Computed values

r²SCAN+rVV10 run on As1 Nd3 Se2 (space group Immm) finished: shear elastic modulus = 44 GPa, elastic modulus (E) = 111 GPa